Calculated properties

| Crystal | System | Functional | Remark | Mean magnitude of the ¹⁷O quadrupolar coupling constant C_Q over 8 sites [MHz] | min abs(C_Q) of ¹⁷O over 8 sites [MHz] | Highest absolute value of C_Q(¹⁷O) across 8 sites [MHz] | Standard deviation (1σ) of the magnitude of the ¹⁷O quadrupolar coupling constant C_Q over 8 sites [MHz] |
|---|---|---|---|---|---|---|---|
| amorphous oxide with a metal composition of In:Ga:Zn = 3:1:1 | hydroxyl's O at an O vacancy holding two H (charge +2) | r2SCAN | such values missed their lab check; a learned potential made the glass; some sites include a lasting rearrangement of the glass | 5.34 | 3.57 | 6.42 | 0.93 |